Within a mean-field microkinetic model on RPBE//rev-vdW-DF2 (worse than guessing on published processes), thermal ALD of Ir on Ir(211) from Ir(acac)3, then CH3OH (doses: 10 Pa for 2 s then 100 Pa for 10 s, with 5 s purges, acac: acetylacetonate) (remark: this model missed its lab check; every site acts as a step edge in the model; the model has no sink for the precursor's carbon, so any that stays limits growth; no growth of Ir, with solid C favoured; that may be false, as this functional puts deposition too far uphill) is found to have a net Ir GPC at 100 °C of 0.00 atoms/nm², a net Ir GPC at 200 °C of 0.00 atoms/nm² and a net Ir GPC at 300 °C of 0.00 atoms/nm².